Formula & Symmetry & Case & Functional & Remark & Result & expt. \\
\hline
BaMg11 & I41/amd & - & r2SCAN & - & shear modulus 28 GPa; Young's modulus 65 GPa & - \\
cubic AsMnNi & F$\bar{4}$3m & - & r2SCAN & - & shear modulus 50 GPa; Young's modulus 132 GPa & - \\
Th2Al2C3 & Pnnm & (100) surface & r2SCAN & - & surface energy 1.6 J/m² & - \\
rhombohedral Cu$_{2}$FeS$_{8}$Sn$_{3}$ & R$\bar{3}$m & - & an optimally tuned hybrid (PBE-based) & - & tuned share of exact exchange at short range 20.1 %; spread of the Wannier function that it's tuned on 2.16 Å² & - \\
triclinic BiO$_{5}$Ru & P1 & - & HSE06 & - & calculated least direct gap 1.28 eV & - \\
tetragonal Co$_{6}$Fe & I4/mmm & (107)-oriented surface, slab: large & r2SCAN & - & adsorption energy of F by r2SCAN -1.161 eV & - \\
tetragonal Cu$_{6}$O$_{8}$Ti & I422 & - & r2SCAN & - & density 5.01 g/cm³; energy above competing phases 102 meV/atom; cohesive energy 4.56 eV/atom & - \\
NaTlBi & C2/m & (001) surface & RPBE & relaxed again to a volume 12% larger than its try's & adsorption energy of H by RPBE 0.72 eV & - \\
monoclinic GeMnNa$_{2}$O$_{4}$ & Pc & - & r2SCAN+U & - & volume 14 Å³ per atom & - \\
monoclinic LaS$_{6}$Sb$_{3}$ & P2$_{1}$/m & (10$\bar{2}$)-oriented surface & r2SCAN & - & surface energy 0.1 J/m² & - \\
tetragonal AlCu$_{8}$ & I4/mmm & - & r2SCAN & - & net magnetic moment 0.0 μB per atom & - \\
ferroelectric lead bismuth niobate & - & - & r2SCAN & - & depth of the self-trapped hole's level 1.26 eV; hole self-trapping energy 0.43 eV & - \\
monoclinic Hg$_{2}$MgTe$_{3}$ & Cc & - & HSE06+D3 & - & calculated least direct gap 1.19 eV; calculated band gap with spin-orbit coupling 0.90 eV; density 6.79 g/cm³; energy above competing phases 33 meV/atom & - \\
monoclinic N$_{5}$Zr$_{6}$ & C2/m & - & the RPA on the rivals' mixture (on r2SCAN's orbitals) & - & energy above the rivals' mixture by the RPA -1 meV per atom & - \\
monoclinic As$_{8}$In$_{7}$PtS$_{32}$ & C2 & - & r2SCAN+rVV10 & - & shear modulus 12 GPa; Young's modulus 31 GPa & - \\
Cd3ZnS4 & P-43m & - & the study of doping limits (r2SCAN+rVV10, against HSE06's band edges) & - & n-type doping limit below the conduction-band bottom -0.62 eV; p-type doping limit above the valence-band top -0.01 eV & - \\
triclinic Bi$_{2}$O$_{5}$S & P1 & (11$\bar{1}$)-oriented surface & band alignment in G0W0 (on r2SCAN's bands) & - & ionisation energy by G0W0 7.83 eV; electron affinity by G0W0 at the most stable face 4.19 eV & - \\
rhombohedral C$_{2}$TaV$_{2}$ & R$\bar{3}$m & (0001)-oriented surface & r2SCAN & - & surface energy 2.3 J/m² & - \\
tetragonal Be$_{2}$MoTa$_{2}$ & P4/mbm & (210)-oriented surface & r2SCAN & - & surface energy 3.1 J/m² & - \\
ZnInPS & R3m & (01-18) surface & r2SCAN & - & surface energy 0.6 J/m² & - \\
monoclinic Ca$_{2}$O$_{6}$VW & P2$_{1}$/c & - & r2SCAN & - & calculated band gap 0.3 eV & - \\
orthorhombic GaNOZn & Pca2$_{1}$ & - & r2SCAN+rVV10 & - & volume 12 Å³ per atom & - \\
La2Ni3Ir & R-3m & (21-31) surface, no spin & r2SCAN & - & surface energy 1.3 J/m² & - \\
triclinic Ir$_{7}$MnO$_{48}$Sr$_{24}$ & P$\bar{1}$ & - & r2SCAN & - & formation energy -2.3 eV per atom & - \\
triclinic AuF$_{5}$Mg & P$\bar{1}$ & - & QSGW with the vertex & - & band gap by QSGW with the vertex 7.54 eV; least direct gap by QSGW with the vertex 7.61 eV & - \\
CoZnSb2 & P-3m1 & (01-11) surface, no spin & r2SCAN & - & work function 4.5 eV & - \\
rock salt scandium antimonide & Fm$\bar{3}$m & - & r2SCAN & - & surface energy of the lowest termination of the easiest face 0.59 J/m²; work function of the lowest termination of the easiest face 4.28 eV & - \\
Zn16Si16Sb31N & C2 & - & HSEsol & - & formation energy 0.0 eV per atom & - \\
hexagonal GaIrTh & P$\bar{6}$2m & (11$\bar{2}$1)-oriented surface & r2SCAN & - & surface energy 1.4 J/m² & - \\
orthorhombic perovskite GaO$_{3}$Y & - & (001)-oriented surface & r2SCAN & - & surface energy 1.5 J/m² & - \\
orthorhombic Hg$_{2}$O$_{4}$Si & Pnma & - & r2SCAN & - & formation energy -1.4 eV per atom & - \\
B2 nickel beryllide & - & - & r2SCAN & - & density 6.49 g/cm³; energy above competing phases -81 meV/atom; cohesive energy 4.68 eV/atom; states at Fermi level 0.53 per eV per atom & density 6.252 g/cm³ (X-ray density) \\